## (101) surface of α-cristobalite SiO₂ with a single-silanol density of 4.9 nm⁻², C atom (in C8H21HfN2O; bonded to 2 H, N and C; one of 4 alike) of the adsorbed product of the step O-Hf(NEt2)3* + H2O → O-Hf(NEt2)2(OH)* + HNEt2 (earlier: Hf(NEt2)4 binds at O-H and loses NEt2 as HNEt2), 0.61 nm⁻² coverage
HSE06 ΔSCF on r2SCAN+rVV10 geometries results
remark: not checked against measurements; the product may have lower forms
core-level C 1s binding-energy shift (relative to C bonded to 2 H, N and C in gaseous Hf(NEt2)4, a mean over 8 such atoms): -0.13 eV